## aqueous [Cd(NO3)2(H2O)4], pentagonal bipyramidal, singlet, ligand bound by 3 O; ligand, in any protonation state: nitrate
ωB97M-V/SMD//B3LYP-D4 with 12 explicit outer waters results
total intrinsic atomic orbital (IAO) charge on the outer waters: 0.22 e

## the gas-phase dissociation In(CH2SiMe3)Cl2⁻ → InCl2 + CH2SiMe3⁻
ωB97M-V//ωB97X-D3(BJ) results
remark: not checked against measurements
0 K dissociation energy: 3.65 eV

## the reaction MoO(OH)Cl2* → MoO2Cl2* + H* on Mo/N-terminated β-Mo2N(001)
rev-vdW-DF2 results
remark: this method puts whole depositions too far uphill
reaction energy with each species adsorbed separately: -0.61 eV

## Al(CH$_3$)$_3$/Mo(110)
optB88-vdW//rev-vdW-DF2 results
remark: the same calculation in rev-vdW-DF2 missed its lab check; some starts fell apart, so it may be short-lived
E$_{ad}$ (negative = bound): -1.77 eV
ΔE$_f$ (vs. Al(s), CH$_4$(g), H$_2$(g)): 0.05 eV

## the gas-phase silylation WOCl4 + SiH2Cl2 → WO(SiHCl2)Cl3 + HCl
CCSD(T)//ωB97X-D3(BJ) results
remark: not checked against measurements
enthalpy change from reactants to products at 298 K: 62.6 kJ mol⁻¹

## free-standing HfO$_2$ slab (parent phase: monoclinic P21/c, orientation: (001), cation layers: 8), in-plane lattice relaxed, with areas as cut, bare
r²SCAN+rVV10 results
remark: the same calculation in HSE06 missed its lab check; the k-mesh can miss a band edge
E$_{vac}$ − E$_{VBM}$(bulk) averaged over both surfaces: 7.93 eV

## bare TiN(100) slab, TiCl4 adsorbed on a full inhibitor layer of aniline (bound by aniline → C6H6N* + ½ H2; 4.5 per nm²), 1.78 nm² cell
transition-state theory on optB88-vdW//r²SCAN+rVV10 results
remark: not checked against measurements; its electronic state is in doubt; the adsorbed precursor has a lower state, perhaps behind a barrier; with estimated vibrations
log10 of the rate coefficient for molecular desorption in s⁻¹ at 150 °C: 11.2
log10 of the rate coefficient for molecular desorption in s⁻¹ at 250 °C: 12.2
log10 of the rate coefficient for molecular desorption in s⁻¹ at 350 °C: 12.8

## Ni at the Rh/α-Al$_2$O$_3$ coincidence phase boundary, (111) plane of Rh against the Al-terminated (0001) plane of α-Al$_2$O$_3$, one solute atom per 0.75 nm², matched at 3:1 surface cells, rotated by 30°, Al2O3 strained by -2.2% and -2.2%
DFT (r2SCAN) results
remark: not checked against measurements; an idealized interface, with no sites tried inside the Al2O3; the cell's two interfaces act on each other across the thin layer; the host has moments that may be an artifact
solute free-surface segregation energy, Rh fracture surface vs bulk Rh substitutional site (negative if favourable): -0.22 eV

## gaseous Mo(CO)3(PH3), name: tricarbonyl(phosphine)molybdenum
ωB97X-D3(BJ) results
stockholder (Hirshfeld) charge on Mo: 0.33 e
lowest carbonyl ligand Hirshfeld charge q(CO): -0.19 e
highest Hirshfeld charge on any carbonyl ligand: -0.12 e
Hirshfeld charge on PH3: 0.16 e

## an extra K atom in amorphous InGaZnO4, Fermi level at mid-gap
HSE06 on r²SCAN geometries results
remark: not checked against measurements; a learned potential made the glass
equilibrium charge state: 1 e

## otherwise unpassivated Si(001)-(2×1), reaction Ga(CH3)2* → GaCH3* + CH3* (decomposition of an adsorbed fragment; the group's CH3 moves to a surface Si atom that is three or more bonds from its site, and its Ga atom bonds to a surface Si atom that is two bonds from its site) at the two atoms of one dimer (Si-Ga(CH3)2 and Si-CH3), 2.36 nm² cell
r²SCAN+rVV10 results
remark: this method missed its lab check on barriers; a state with two lone dangling bonds may have a lower, spin-polarized form
activation barrier: 0.22 eV
ΔE‡_rev: 1.53 eV

## hexagonal boron nitride, C$_{\mathrm{B}}$, at the measured lattice, charge 0, spin 1/2, about C3v symmetry, nucleus: B with 3 N at 1.44 Å, 4.34 Å from the atom with the most spin, mean of 3 alike
hybrid DFT (HSE06) results
remark: in a test radical the isotropic part was over 25% off the all-electron value
A(¹¹B) principal value (smallest in magnitude): 0.17 MHz
intermediate-magnitude principal value of A(¹¹B): 0.56 MHz
¹¹B hyperfine tensor eigenvalue of largest magnitude: -0.80 MHz
core contribution to A$_{iso}$(¹¹B): -0.62 MHz

## wurtzite AlN (space group P63mc), Ti on Al's site, charge +1, no free-carrier scattering, 1e20 defects/cm³
r²SCAN + T-matrix and Boltzmann transport results
remark: this method missed its lab check on dopants that give free carriers; the defect's scattering is probably a little low
average rate of phonon scattering by defects at 2 THz: 0.23 ns⁻¹
average rate of phonon scattering by defects at 3 THz: 1.3 ns⁻¹
average rate of phonon scattering by defects at 4 THz: 5.2 ns⁻¹
average rate of phonon scattering by defects at 6 THz: 71 ns⁻¹
average rate of phonon scattering by defects at 8 THz: 54 ns⁻¹
average rate of phonon scattering by defects at 12 THz: 36 ns⁻¹

## the reaction CCHCHCHCO* → CCHCHCHC* + O* on Rh(111) precovered with 7.9 O per nm², 1.01 nm² cell
harmonic transition-state theory on r²SCAN+rVV10//rev-vdW-DF2 results
remark: the same calculation in rev-vdW-DF2 missed its lab check on clean surfaces' barriers; the layer rearranges into a higher form than its reference, and a lower one may exist; the barrier may be too high, as the path starts above the reactants' lowest state; the search may have missed a lower arrangement of the layer; the slab's lower magnetic state isn't used
base-10 logarithm of the forward reaction rate constant in s⁻¹ at 200 °C: -9.9
base-10 logarithm of the forward reaction rate constant in s⁻¹ at 300 °C: -5.8
base-10 logarithm of the forward reaction rate constant in s⁻¹ at 400 °C: -3.0
common logarithm of the rate constant of the back reaction in s⁻¹ per site, at 300 °C and unit coverages: 0.2

## F interstitial in 1:3:6 (In:Ga:Zn) amorphous In-Ga-Zn oxide, at a site where it rests at charge -1 as a fluoride ion, with F bonded to Zn at 2.11 Å, In at 2.15 Å, Zn at 2.35 Å, Fermi level at the conduction band minimum, against ½F2
DD-PBE0 results
remark: a learned potential made the glass; not checked against measurements; one site in one model
defect formation energy, q = -1: -4.16 eV

## Ag (space group Fm-3m), W on Ag's site
DFT (r2SCAN) results
remark: it's magnetic in only some functionals
Ω$_{rel}$ (supercell size: 216 sites): -0.1 Å^3
minimum interatomic distance between the defect atom and Ag: 2.89 angstrom
Bader charge on the W point-defect atom: 0.59 e
on-site magnetic moment of the W point defect, component along the net moment of the supercell: 2.20 μ_B